Simulation summary

With r2SCAN+rVV10, we obtain for Na3Pt (space group P6_3/mmc, no. 194) a volume of 23.2 Å³ per atom.

Calculations on Rb2MgB2O5 (space group C2, no. 5) with DFT (r2SCAN) yield a volume of 17.2 Å³ per atom.

With DFT (r2SCAN), we obtain for Ca8Al3 (space group C2/m) a volume of 32.1 Å³ per atom.

Calculations on Rb4Ag13 (space group R-3m, no. 166) with r2SCAN+rVV10 yield a volume of 24.8 Å³ per atom.